DFT results

BTaSi2 (space group R3m), at a pressure of 8 GPa by DFT (r2SCAN) => density of states within about 0.2 eV of the Fermi level 0.344 states/eV per atom, mean Fermi velocity 6.241 10⁵ m/s
ordered GaTe0.75Se0.25 (space group P3m1), under biaxial strain of +2.25% in the (0001) plane by PET-OMAD-S+D3(BJ) (machine-learned potential) => energy relative to the unstrained cell 7.830 meV/atom, mean in-plane stress, positive in tension 1.989 GPa
Ti3Co3Ge2Si (space group P-6) by DFT-PBEsol => volume 13.1 Å³ per atom
silver monobromide (AgBr) (space group Cmcm) by GLLB-SC => mean electron effective mass 0.19 electron masses [measured: AgBr (rocksalt, Fm-3m): electron mass = 0.288 m_e (polaron mass, cyclotron resonance)]
strontium ruthenium niobium oxide (Sr2RuNbO6) (space group P4/mmm) by vdW-DF-C09 (remark: doubtful: it includes the strain energy of another functional's geometry) => formation energy -2.75 eV per atom
tantalum vanadium sulfide (Ta3VS10) (space group P-4) by PET-MAD-S 1.6 (machine-learned potential) => volume 23.0 Å³ per atom
FePt2Mn intermetallic (space group Pmmm), [010] axis strained uniaxially by -3% by LAK => net magnetic moment 0.00 μB per atom
Ba2ZrRuO6 (space group Fm-3m), -1% biaxial strain in the (001) plane by DFT-PBE => volume 13.9 Å³ per atom